First-principles data

We ran r2SCAN meta-GGA on CaMgAu (I4/mmm) and found that its colour CIELAB (L*) is 91, its colour CIELAB (a*) is -3, its colour CIELAB (b*) is 5 and its colour CIELAB (C*) is 6.

We ran r2SCAN meta-GGA on Au6Zn5 (Immm) and found that its states at the Fermi level is 0.27 per eV per atom.

When C4H8ClLiO2 (P212121) is calculated with r²SCAN+rVV10, the electrons per atom (filled shells, H 1s) is 0.7, the band centre from the valence band top (filled shells, H 1s) is -4.95 eV, the electrons per atom (filled shells, C 2p) is 2.7, the band centre from the valence band top (filled shells, C 2p) is -5.12 eV, the electrons per atom (filled shells, O 2p) is 4.5 and the band centre from the valence band top (filled shells, O 2p) is -3.90 eV.

We ran r²SCAN+rVV10 on Nb6HI11 (Pccn) and found that its formation energy is -0.61 eV per atom.